{"compound": "Hf₂FeN", "space_group": "#194", "method": "r²SCAN", "remark": "doubtful", "orbital moment of the most magnetic element [μB]": 0.052}
{"compound": "VMn₂Si", "space_group": "#123", "system": "+3% biaxial strain in the (001) plane", "method": "WC", "orbital moment of the most magnetic element [μB]": 0.015, "energy relative to the unstrained cell [meV/atom]": 25.73, "mean in-plane stress, positive in tension [GPa]": 12.20}
{"compound": "MnNi₂Ga", "space_group": "#123", "method": "GGA-PBEsol", "orbital moment of the most magnetic element [μB]": 0.021}
{"compound": "MnCo", "space_group": "#221", "method": "GGA-PBEsol", "orbital moment of the most magnetic element [μB]": 0.013}
{"compound": "NiPd₂Fe", "space_group": "#123", "method": "GGA-PBEsol", "orbital moment of the most magnetic element [μB]": 0.069, "Poisson's ratio (Hill average)": 0.312, "longitudinal speed of sound in a polycrystal [km/s]": 5.517, "transverse speed of sound in a polycrystal [km/s]": 2.885, "elastic Debye temperature [K]": 409.3}
{"compound": "Mn₂NiGe", "space_group": "#123", "method": "BEEF-vdW", "orbital moment of the most magnetic element [μB]": 0.015}
{"compound": "FeCo2Ni", "space_group": "I-4m2", "system": "-1.6% biaxial strain in the (001) plane", "method": "DFT-LDA", "orbital moment of the most magnetic element [μB]": 0.053, "energy relative to the unstrained cell [meV/atom]": 4.935, "mean in-plane stress, positive in tension [GPa]": -5.027}
{"compound": "MnRuSe₂", "space_group": "#115", "method": "rev-vdW-DF2", "orbital moment of the most magnetic element [μB]": 0.040}
{"compound": "Co₃Ga", "space_group": "#221", "system": "+2% biaxial strain in the (001) plane", "method": "GGA-PBEsol", "orbital moment of the most magnetic element [μB]": 0.084, "energy relative to the unstrained cell [meV/atom]": 2.024, "mean in-plane stress, positive in tension [GPa]": 1.149}
{"compound": "Co₃Zn", "space_group": "#166", "method": "GGA-PBEsol", "orbital moment of the most magnetic element [μB]": 0.072}
{"compound": "CoNi₃", "space_group": "#139", "method": "DFT-LDA", "orbital moment of the most magnetic element [μB]": 0.071}
{"compound": "Fe₂Sb₃", "space_group": "#167", "system": "+0.75% biaxial strain in the (0001) plane", "method": "rVV10", "remark": "doubtful", "orbital moment of the most magnetic element [μB]": 0.050, "energy relative to the unstrained cell [meV/atom]": 0.987, "mean in-plane stress, positive in tension [GPa]": 0.962}
{"compound": "Fe2AuPdNi4", "space_group": "P4/mmm", "method": "DFT-LDA", "orbital moment of the most magnetic element [μB]": 0.074, "Poisson's ratio (Hill average)": 0.315, "longitudinal speed of sound in a polycrystal [km/s]": 5.599, "transverse speed of sound in a polycrystal [km/s]": 2.909, "elastic Debye temperature [K]": 427.2}
{"compound": "RhCo2Ni", "space_group": "Pmm2", "system": "+1.5% biaxial strain in the (001) plane", "method": "DFT-LDA", "orbital moment of the most magnetic element [μB]": 0.081, "energy relative to the unstrained cell [meV/atom]": 6.906, "mean in-plane stress, positive in tension [GPa]": 6.704}
{"compound": "LaFe₂Sn", "space_group": "#194", "method": "DFT-LDA", "orbital moment of the most magnetic element [μB]": 0.050, "Poisson's ratio (Hill average)": 0.329, "longitudinal speed of sound in a polycrystal [km/s]": 4.181, "transverse speed of sound in a polycrystal [km/s]": 2.113, "elastic Debye temperature [K]": 260.4}
{"compound": "FeB", "space_group": "Cmcm", "method": "GGA-PBEsol", "orbital moment of the most magnetic element [μB]": 0.029}